CrFe₆Ge(101) surface in P4/mmm, tetragonal, terminated by a half-occupied layer of CrGe over 2 Fe
functional: DFT-r2SCAN
workfunction: 4.17 eV

ordered Hg₀.₇₅Cd₀.₂₅S in Pmn2₁, orthorhombic, interstitial H (Hᵢ), under the most favorable growth conditions for the defect
functional: r2SCAN+rVV10 with HSE06 band edges
formation energy with the Fermi level at midgap: 0.54 eV

C14 Laves phase TiFe2 in P63/mmc, (10-11) surface, ending in half a plane of Fe over TiFe
functional: DFT-r2SCAN
Δz of surface Fe (positive away from the slab center): -0.11 Å

Cu2RuCl6 in R-3
functional: r2SCAN+rVV10
theoretical single-layer band gap: 0.00 eV
theoretical band gap of the insulating spin channel in the monolayer: 2.26 eV